Formula  Symmetry  Functional  Remark  ΔE relative to the P-6m2 ordered structure (25% unlike pairs) [meV per atom]
TaNbN2  Ama2  LDA  doubtful: it includes the strain energy of another functional's geometry  -0.118